Simulation summary

At the a mean-field microkinetic model on rev-vdW-DF2 (worse than guessing on published processes) level, Rh thermal ALD process Rh(CH₂CHCH₂)₃/1,3-cyclohexadiene on Rh(111) (doses: 10 Pa for 2 s then 100 Pa for 10 s, with 5 s purges, chd: 1,3-cyclohexadiene) (remark: this model missed its lab check; the model has no sink for the precursor's carbon, so any that stays limits growth; no growth of Rh, with solid C favoured; that may be false, as this functional puts deposition too far uphill) shows a net Rh growth per cycle at 200 °C of 0.00 atoms/nm², a net Rh growth per cycle at 300 °C of 0.00 atoms/nm² and a net Rh growth per cycle at 400 °C of 0.00 atoms/nm².